DFT results

[PBE0@PBE] hexagonal MgTe(101̄0) surface (space group P6₃mc), 12.0 Å film: electron affinity = 3.1 eV
[LDA] α-SnO (space group P4/nmm), sheet, 2 layers: electron affinity = 3.7 eV; vs expt.: SnO (P4/nmm): electron affinity = 3.8 eV (printed film about 4 nm thick, UPS)
[LDA] ordered MoSe₀.₂₅S₀.₇₅Te, 2D sheet (remark: doubtful): electron affinity = 4.8 eV
[PBE0@PBE] clausthalite (PbSe), (0 0 1) surface plane, 9.3 Å film: electron affinity = 3.3 eV; vs expt.: PbSe (Fm-3m): electron affinity = 4.2 eV
[LDA] rhombohedral GeTiO₃ (space group R3̄), 2D sheet, 2 layers: electron affinity = 4.1 eV
[PBE+D3(BJ)] bulk Janus 3R-MoSSe, 2D sheet, 3 layers (remark: doubtful): electron affinity = 5.4 eV
[LDA] monoclinic Sn₃TiSe₈ (space group P2/m), 2D sheet, 2 layers: electron affinity = 5.9 eV
[PBEsol] rhombohedral ordered In₀.₈Al₀.₂As₀.₄Sb₀.₆(112̄0) surface (space group R3m), 6.8 Å film: electron affinity = 4.6 eV